Relaxed structures from a DFT study of interstitial N at the Si core of the 90° Shockley partial in SiC (F-43m)

They can include metastable forms and reference structures, such as a clean host or a free molecule. Learned potentials proposed many of the starting structures, and made any amorphous part.

The defect in the dipole's cell (C288NSi288, charge -1), relaxed in r2SCAN:
577
Lattice="15.0888 -15.1411 0.0158 16.9147 15.1411 -0.0209 0 0 12.3218" pbc="T T T"
C 12.057 -10.416 0.012
Si 13.84 -9.779 0.009
C 8.443 -7.881 0.02
C 13.826 -7.886 0.01
C 19.139 -7.873 0.008
Si 15.61 -7.256 0.008
Si 20.906 -7.252 0.01
Si 10.239 -7.232 0.018
C 15.646 -5.366 0.009
C 20.927 -5.379 0.012
C 10.265 -5.314 0.018
Si 22.699 -4.784 0.025
Si 6.601 -4.692 0.014
Si 12.087 -4.708 0.015
Si 17.432 -4.736 0.006
C 22.754 -2.898 0.025
C 27.847 -2.916 0.005
C 6.521 -2.799 0.002
C 12.184 -2.817 0.021
C 17.539 -2.847 0.002
Si 14.025 -2.197 0.012
C 14.277 -0.314 0.014
C 16.272 2.209 0.001
C 27.27 2.157 0.004
C 11.05 2.325 0.002
Si 18.074 2.84 -0.004
Si 29.047 2.829 -0.009
Si 12.809 2.885 0.004
C 18.151 4.731 0.001
C 23.55 4.682 0.029
C 12.859 4.756 0.007
Si 25.353 5.332 0.005
Si 14.623 5.37 0.003
Si 19.948 5.352 0.005
C 9.339 7.249 -0.001
C 14.633 7.251 0.006
C 19.966 7.251 0.002
Si 11.104 7.854 0.021
Si 16.397 7.883 -0.001
Si 21.756 7.886 0.007
C 11.082 9.718 0.048
C 16.361 9.771 -0.006
C 21.731 9.788 -0.004
Si 12.828 10.355 0.005
Si 18.125 10.404 -0.01
Si 23.544 2.756 0.064
Si 24.524 -2.322 0.17
Si 10.854 0.478 0.158
C 25.059 -0.498 0.604
Si 8.62 0.582 1.056
C 26.593 -0.493 1.313
C 8.467 2.395 1.436
C 13.056 -12.937 1.543
Si 14.819 -12.298 1.544
C 14.742 -10.409 1.547
C 20.039 -10.383 1.535
Si 16.51 -9.774 1.546
C 16.493 -7.887 1.547
C 21.777 -7.887 1.547
Si 18.264 -7.254 1.548
C 18.293 -5.371 1.547
Si 20.067 -4.752 1.55
Si 14.773 -4.731 1.55
Si 9.355 -4.632 1.538
C 20.149 -2.868 1.542
C 3.819 -2.829 1.548
C 14.882 -2.842 1.55
C 9.38 -2.667 1.511
Si 16.696 -2.206 1.54
C 22.172 -0.381 1.489
C 5.247 -0.281 1.504
C 16.945 -0.32 1.521
Si 3.454 0.332 1.516
Si 18.762 0.31 1.496
Si 30.179 0.311 1.506
C 3.268 2.223 1.518
C 13.634 2.218 1.549
C 18.961 2.198 1.528
Si 15.416 2.845 1.544
Si 20.793 2.803 1.533
Si 5.004 2.882 1.507
Si 10.208 2.967 1.526
C 15.491 4.734 1.544
C 20.846 4.708 1.543
C 26.245 4.666 1.539
C 10.226 4.813 1.541
Si 6.705 5.392 1.523
Si 11.992 5.386 1.548
Si 17.27 5.363 1.541
C 17.288 7.255 1.54
Si 13.749 7.873 1.548
Si 19.068 7.886 1.54
C 13.715 9.751 1.548
C 19.037 9.78 1.533
Si 15.464 10.394 1.535
Si 20.818 10.421 1.534
C 15.373 12.28 1.521
Si 17.113 12.928 1.518
C 16.895 14.82 1.51
Si 11.133 -9.802 1.554
C 11.131 -7.885 1.555
Si 12.932 -7.255 1.552
Si 23.546 -7.292 1.553
Si 7.546 -7.229 1.562
C 12.968 -5.357 1.554
C 23.541 -5.443 1.56
C 7.547 -5.299 1.553
Si 25.291 -4.837 1.626
Si 21.924 -2.271 1.554
Si 26.966 -2.329 1.553
Si 5.604 -2.158 1.553
Si 11.318 -2.144 1.552
C 11.701 -0.29 1.609
Si 13.474 0.327 1.571
Si 26.27 2.728 1.551
Si 22.654 5.328 1.567
C 11.991 7.25 1.558
C 22.667 7.251 1.55
C 25.264 -2.993 1.715
C 24.385 2.108 1.656
Si 23.92 0.233 1.868
N 7.777 -0.021 2.471
C 29.282 -0.336 3.005
Si 21.339 0.269 3.018
Si 27.404 0.265 2.96
Si 6.131 0.419 2.967
C 5.88 2.272 3.039
Si 7.615 2.9 3.034
C 15.725 -12.929 3.081
Si 17.478 -12.291 3.078
C 12.053 -10.423 3.089
C 17.401 -10.407 3.083
Si 13.837 -9.783 3.086
Si 19.158 -9.77 3.08
C 8.442 -7.886 3.1
C 13.825 -7.89 3.089
C 19.135 -7.894 3.084
Si 15.609 -7.257 3.087
Si 20.897 -7.275 3.085
Si 10.235 -7.227 3.092
C 15.646 -5.368 3.088
C 20.903 -5.416 3.088
C 10.254 -5.297 3.09
Si 22.669 -4.845 3.094
Si 6.645 -4.657 3.101
Si 12.081 -4.706 3.094
Si 17.431 -4.736 3.085
C 22.676 -3.018 3.09
C 27.85 -2.902 3.1
C 12.168 -2.818 3.097
C 17.535 -2.849 3.082
C 6.637 -2.722 3.1
Si 2.878 -2.203 3.08
Si 14.024 -2.191 3.091
Si 19.324 -2.222 3.079
Si 8.564 -2.12 3.141
C 2.646 -0.312 3.068
C 14.318 -0.312 3.093
C 19.547 -0.334 3.056
Si 0.839 0.321 3.063
Si 16.109 0.32 3.077
Si 10.821 0.379 3.116
C 16.285 2.209 3.077
C 21.658 2.157 3.096
C 27.246 2.163 3.063
C 11.001 2.266 3.077
Si 18.083 2.839 3.073
Si 29.036 2.819 3.057
Si 12.783 2.859 3.089
C 12.848 4.742 3.087
C 18.158 4.733 3.078
C 23.546 4.68 3.129
C 7.592 4.775 3.059
Si 25.353 5.328 3.087
Si 9.344 5.404 3.079
Si 14.617 5.363 3.084
Si 19.954 5.354 3.082
C 14.631 7.247 3.086
C 9.337 7.259 3.084
C 19.974 7.259 3.08
Si 11.107 7.849 3.104
Si 16.397 7.882 3.081
Si 21.768 7.898 3.086
C 11.091 9.703 3.13
C 16.362 9.771 3.075
C 21.757 9.814 3.076
Si 12.828 10.359 3.094
Si 18.127 10.405 3.071
C 18.032 12.295 3.059
Si 14.468 12.916 3.052
Si 23.532 2.757 3.185
Si 24.356 -2.347 3.267
C 8.97 -0.307 3.339
C 23.845 -0.513 3.731
C 22.304 -0.501 4.404
C 26.735 -0.38 4.544
C 13.044 -12.939 4.617
Si 14.816 -12.302 4.618
C 14.738 -10.412 4.625
C 20.047 -10.386 4.617
Si 11.151 -9.781 4.63
Si 16.509 -9.777 4.622
C 11.14 -7.875 4.629
C 16.49 -7.89 4.626
C 21.78 -7.881 4.623
Si 18.261 -7.258 4.622
Si 23.548 -7.282 4.641
Si 7.544 -7.238 4.643
Si 12.937 -7.25 4.629
C 12.972 -5.357 4.629
C 18.287 -5.377 4.626
C 23.544 -5.426 4.647
C 7.55 -5.315 4.643
Si 20.06 -4.766 4.625
Si 14.774 -4.73 4.628
C 20.135 -2.892 4.622
C 3.828 -2.823 4.62
C 14.884 -2.842 4.628
Si 21.905 -2.328 4.612
Si 26.961 -2.272 4.63
Si 5.617 -2.165 4.614
Si 16.696 -2.204 4.623
C 5.37 -0.273 4.561
C 16.939 -0.32 4.62
Si 3.519 0.337 4.585
Si 13.463 0.321 4.63
Si 18.739 0.313 4.603
Si 30.16 0.309 4.562
C 3.286 2.223 4.597
C 13.639 2.216 4.623
C 18.947 2.204 4.617
C 8.446 2.338 4.62
Si 15.419 2.841 4.618
Si 20.773 2.817 4.621
Si 26.34 2.807 4.636
Si 5.022 2.875 4.594
Si 10.205 2.943 4.626
C 15.494 4.734 4.622
C 20.838 4.718 4.627
C 26.28 4.71 4.622
C 10.219 4.801 4.616
Si 22.646 5.338 4.65
Si 6.711 5.396 4.598
Si 11.989 5.379 4.631
Si 17.273 5.363 4.62
C 11.99 7.245 4.641
C 17.291 7.256 4.62
C 22.663 7.253 4.632
Si 13.75 7.87 4.628
Si 19.071 7.886 4.619
C 13.719 9.745 4.627
C 19.042 9.783 4.612
Si 15.465 10.397 4.614
Si 20.823 10.423 4.613
C 15.374 12.287 4.598
Si 17.117 12.931 4.594
C 16.897 14.822 4.569
Si 25.301 -4.825 4.685
Si 9.371 -4.679 4.662
C 25.279 -2.973 4.739
C 9.412 -2.777 4.696
Si 11.325 -2.16 4.659
C 11.672 -0.296 4.65
C 24.558 2.141 4.74
Si 24.989 0.259 4.952
Si 8.829 0.541 4.953
Si 21.51 0.259 6.049
C 2.674 -0.306 6.133
C 19.632 -0.338 6.104
C 29.364 -0.339 6.116
Si 0.842 0.321 6.131
Si 27.57 0.264 6.076
C 21.689 2.157 6.138
C 5.881 2.255 6.144
Si 29.048 2.83 6.149
Si 7.581 2.965 6.141
C 7.578 4.813 6.145
C 18.041 12.303 6.138
Si 14.474 12.908 6.138
C 15.723 -12.929 6.154
Si 17.475 -12.291 6.151
C 12.056 -10.416 6.171
C 17.402 -10.403 6.157
Si 13.84 -9.779 6.168
Si 19.157 -9.752 6.15
C 8.444 -7.889 6.184
C 13.825 -7.886 6.171
C 19.141 -7.875 6.159
Si 15.609 -7.255 6.167
Si 20.908 -7.253 6.162
Si 10.244 -7.249 6.178
C 15.645 -5.365 6.17
C 20.927 -5.379 6.168
C 10.278 -5.349 6.179
Si 22.7 -4.784 6.185
Si 6.606 -4.7 6.178
Si 12.092 -4.722 6.173
Si 17.431 -4.734 6.166
C 22.753 -2.898 6.185
C 27.848 -2.915 6.166
C 6.534 -2.809 6.175
C 12.201 -2.837 6.174
C 17.537 -2.846 6.164
Si 2.892 -2.197 6.159
Si 8.336 -2.155 6.184
Si 14.029 -2.196 6.172
Si 19.334 -2.22 6.154
C 7.826 -0.301 6.246
C 14.301 -0.316 6.164
Si 16.089 0.321 6.154
Si 6.098 0.366 6.165
Si 10.842 0.528 6.198
C 16.278 2.21 6.16
C 27.271 2.158 6.163
C 11.079 2.374 6.163
Si 18.076 2.841 6.156
Si 23.543 2.755 6.226
Si 12.824 2.899 6.166
C 18.153 4.733 6.162
C 23.549 4.68 6.19
C 12.871 4.769 6.168
Si 25.352 5.329 6.168
Si 9.347 5.398 6.161
Si 14.629 5.378 6.165
Si 19.948 5.353 6.166
C 9.341 7.253 6.165
C 14.639 7.258 6.167
C 19.967 7.252 6.163
Si 11.105 7.856 6.184
Si 16.402 7.888 6.161
Si 21.756 7.886 6.169
C 11.083 9.72 6.209
C 16.367 9.777 6.155
C 21.733 9.788 6.159
Si 12.829 10.356 6.166
Si 18.132 10.411 6.151
Si 24.523 -2.322 6.331
C 25.058 -0.498 6.765
C 26.593 -0.492 7.473
Si 8.799 0.557 7.558
C 16.904 14.822 7.649
C 13.058 -12.936 7.699
Si 14.822 -12.297 7.698
C 14.743 -10.408 7.704
C 20.03 -10.36 7.686
Si 11.134 -9.806 7.716
Si 16.511 -9.774 7.7
C 11.133 -7.894 7.719
C 16.493 -7.887 7.705
C 21.773 -7.867 7.703
Si 12.932 -7.256 7.715
Si 18.264 -7.253 7.702
Si 23.547 -7.287 7.716
Si 7.546 -7.234 7.725
C 12.968 -5.357 7.72
C 18.293 -5.371 7.705
C 23.542 -5.439 7.723
C 7.551 -5.304 7.717
Si 20.066 -4.751 7.707
Si 9.373 -4.672 7.697
Si 14.773 -4.729 7.713
C 20.148 -2.867 7.702
C 3.824 -2.818 7.712
C 9.418 -2.754 7.666
C 14.88 -2.839 7.715
Si 21.923 -2.271 7.715
Si 26.967 -2.328 7.713
Si 11.34 -2.156 7.694
Si 16.693 -2.206 7.704
Si 5.607 -2.139 7.722
C 22.171 -0.381 7.651
C 5.296 -0.255 7.728
C 11.708 -0.312 7.7
C 16.933 -0.319 7.691
Si 3.479 0.342 7.698
Si 13.466 0.318 7.699
Si 18.756 0.309 7.662
Si 30.184 0.312 7.656
C 3.259 2.229 7.679
C 13.644 2.215 7.704
C 18.959 2.198 7.69
C 8.423 2.374 7.679
Si 26.271 2.727 7.711
Si 15.42 2.844 7.703
Si 20.792 2.803 7.695
Si 4.98 2.91 7.665
Si 10.199 2.929 7.696
C 15.494 4.734 7.704
C 20.845 4.708 7.704
C 26.245 4.664 7.701
C 10.219 4.795 7.708
Si 22.653 5.327 7.729
Si 6.695 5.419 7.677
Si 11.987 5.378 7.708
Si 17.272 5.364 7.702
C 11.989 7.245 7.719
C 22.667 7.249 7.712
C 17.29 7.258 7.702
Si 13.748 7.872 7.709
Si 19.07 7.889 7.701
C 13.716 9.751 7.709
C 19.041 9.785 7.695
Si 15.465 10.395 7.695
Si 20.822 10.429 7.696
C 15.375 12.282 7.679
Si 17.115 12.93 7.674
Si 25.292 -4.836 7.787
C 24.384 2.107 7.817
C 25.265 -2.992 7.876
Si 23.919 0.232 8.029
Si 27.406 0.265 9.118
C 15.713 -12.928 9.239
Si 17.462 -12.285 9.239
C 17.395 -10.402 9.242
Si 13.838 -9.784 9.247
Si 19.149 -9.757 9.237
C 19.132 -7.885 9.244
Si 15.61 -7.257 9.248
Si 20.893 -7.263 9.244
C 20.902 -5.408 9.248
Si 17.432 -4.737 9.247
C 17.535 -2.85 9.245
Si 2.863 -2.199 9.239
Si 19.323 -2.224 9.241
Si 8.6 -2.108 9.229
C 2.604 -0.309 9.215
C 9.11 -0.297 9.165
C 19.544 -0.336 9.219
C 29.284 -0.336 9.159
Si 0.817 0.321 9.212
Si 10.867 0.346 9.244
Si 16.084 0.323 9.245
Si 21.338 0.269 9.18
C 11.017 2.235 9.234
C 16.281 2.21 9.241
C 27.247 2.163 9.222
C 5.805 2.368 9.219
Si 18.08 2.838 9.235
Si 29.037 2.818 9.217
Si 12.786 2.851 9.24
Si 7.553 2.993 9.194
C 12.846 4.734 9.246
C 18.157 4.733 9.24
C 7.568 4.837 9.219
Si 25.353 5.327 9.249
Si 9.341 5.405 9.239
Si 14.615 5.36 9.243
Si 19.954 5.356 9.244
C 14.628 7.243 9.247
C 9.338 7.26 9.248
C 19.976 7.262 9.241
Si 16.395 7.88 9.242
Si 21.771 7.903 9.247
C 16.36 9.768 9.236
C 21.762 9.826 9.237
Si 18.124 10.404 9.232
C 18.023 12.292 9.219
Si 14.468 12.916 9.211
C 12.054 -10.424 9.251
C 8.443 -7.887 9.263
C 13.826 -7.889 9.252
Si 10.238 -7.233 9.257
C 15.647 -5.368 9.251
C 10.258 -5.31 9.256
Si 22.669 -4.841 9.255
Si 12.08 -4.703 9.261
Si 6.652 -4.637 9.257
C 22.676 -3.015 9.251
C 27.85 -2.902 9.26
C 12.16 -2.807 9.27
C 6.642 -2.667 9.252
Si 14.012 -2.189 9.253
C 14.268 -0.305 9.268
Si 5.995 0.515 9.315
C 21.657 2.156 9.258
Si 23.532 2.757 9.346
C 23.546 4.68 9.29
Si 11.107 7.848 9.264
C 11.092 9.702 9.291
Si 12.828 10.358 9.254
Si 24.357 -2.346 9.428
C 23.846 -0.512 9.892
Si 8.069 0.533 10.387
C 22.306 -0.5 10.565
C 26.738 -0.379 10.705
Si 30.151 0.308 10.722
C 8.42 2.341 10.706
C 16.879 14.822 10.726
C 13.039 -12.94 10.779
Si 14.81 -12.302 10.781
C 14.737 -10.412 10.788
C 20.025 -10.356 10.789
Si 11.152 -9.779 10.794
Si 16.507 -9.776 10.785
C 11.141 -7.871 10.796
C 16.491 -7.89 10.789
C 21.772 -7.861 10.787
Si 18.261 -7.257 10.787
Si 23.546 -7.277 10.801
Si 7.544 -7.231 10.801
Si 12.937 -7.247 10.793
C 12.971 -5.351 10.795
C 18.289 -5.378 10.789
C 23.544 -5.422 10.807
C 7.548 -5.301 10.799
Si 20.061 -4.765 10.788
Si 25.301 -4.824 10.845
Si 9.364 -4.658 10.807
Si 14.774 -4.729 10.791
C 20.136 -2.892 10.784
C 3.803 -2.834 10.777
C 14.879 -2.839 10.79
C 9.399 -2.736 10.82
Si 21.906 -2.327 10.774
Si 26.962 -2.272 10.791
Si 11.292 -2.151 10.826
Si 16.693 -2.206 10.785
Si 5.57 -2.141 10.775
C 5.133 -0.28 10.768
C 16.926 -0.321 10.781
Si 3.397 0.335 10.769
Si 13.421 0.338 10.817
Si 18.733 0.312 10.764
C 3.244 2.23 10.768
C 13.631 2.219 10.787
C 18.945 2.203 10.779
Si 15.415 2.842 10.781
Si 20.772 2.818 10.782
Si 26.342 2.807 10.797
Si 4.967 2.917 10.767
Si 10.186 2.898 10.762
C 15.49 4.732 10.783
C 20.839 4.718 10.788
C 26.282 4.711 10.784
C 10.211 4.768 10.775
Si 22.647 5.34 10.81
Si 6.69 5.425 10.761
Si 11.98 5.366 10.788
Si 17.271 5.361 10.781
C 11.985 7.235 10.801
C 17.288 7.253 10.781
C 22.664 7.257 10.792
Si 13.745 7.864 10.788
Si 19.068 7.883 10.78
C 13.715 9.74 10.788
C 19.035 9.777 10.773
Si 15.461 10.393 10.775
Si 20.814 10.42 10.774
C 15.368 12.283 10.759
Si 17.108 12.929 10.755
C 25.279 -2.971 10.9
C 11.57 -0.268 10.866
C 24.56 2.142 10.901
Si 24.991 0.26 11.112
C 7.753 -0.263 12.019
Si 21.512 0.26 12.208
Si 27.57 0.263 12.24
Si 7.577 2.971 12.25
C 15.708 -12.929 12.323
Si 17.459 -12.286 12.324
C 17.396 -10.399 12.327
Si 19.152 -9.748 12.328
Si 2.869 -2.201 12.322
Si 19.335 -2.221 12.315
Si 8.304 -2.101 12.276
C 2.59 -0.314 12.315
C 19.634 -0.338 12.262
C 29.364 -0.34 12.282
Si 0.801 0.318 12.305
Si 16.082 0.32 12.317
Si 5.995 0.358 12.26
C 21.69 2.158 12.298
C 5.868 2.26 12.281
C 7.57 4.817 12.287
Si 9.343 5.395 12.312
C 18.026 12.293 12.3
Si 14.472 12.906 12.301
